With PBEsol, we obtain for GaIn$_2$La$_3$(10$\bar{1}$0) in P$\bar{3}$m1 (14.1 Å film) a D(E) averaged from about 0.2 eV below to about 0.2 eV above E$_F$ of 0.737 states/eV per atom.
Calculations on Na$_5$O$_5$Sb in C2/m with r²SCAN50 yield a theoretical energy gap of 6.64 eV.
With r²SCAN, we obtain for Cl$_2$SiSr$_3$ in Immm an atomic volume of 31.3 Å³ per atom.
Calculations on Sb substituting for Te (next to 3 Ti) in TiMnTe4 in P-3m1 (1 in 16) with r²SCAN+rVV10 yield a substitutional energy of 1.12 eV.
With PET-OMat-S (machine-learned potential), we obtain for Co$_3$RuTa$_2$ in R$\bar{3}$m an atomic volume of 13.4 Å³ per atom.
Calculations on a vanadium-for-Cr substitution in CrO$_4$Pd in I4$_1$md (1 in 4) with r²SCAN yield a D(E) averaged from about 0.4 eV below to about 0.4 eV above E$_F$ of 0.259 states/eV per atom, a spin polarization around the Fermi energy of 91.87 %, a net spin magnetization integrated over the cell of 7 μ_B and a largest on-site spin moment of 2.040 μ_B.
With PET-OMat-S (machine-learned potential), we obtain for Te substituting for Se (site 1 of 2) in Y8C3NSe4 in R-3m (1 in 8) a substitutional energy of 1.46 eV.
Calculations on Ga$_2$HfPd(100) in Pnma (16.3 Å film) with r²SCAN+SOC (remark: doubtful: it includes the strain energy of another functional's geometry) yield a specific surface energy of 1.87 J m⁻².
Calculations on tetragonal triuranium silicide(101) (9.7 Å film) with LDA (remark: doubtful: it includes the strain energy of another functional's geometry) yield a specific surface energy of 2.07 J m⁻².
Calculations on Au$_2$LaZn$_2$(100) in I4/mmm (4.1 Å film) with PBEsol yield a vacuum work function of 3.87 eV.
With r²SCAN, we obtain for BaP$_3$Zn$_3$ in Pm$\bar{3}$n a unit-cell edge length a of 6.693 Å.
Calculations on a thin film exposing the (110) face of IrNb$_2$Pd (about 8 Å thick, with V for the outermost Nb) with r²SCAN yield a vacuum work function of 4.37 eV.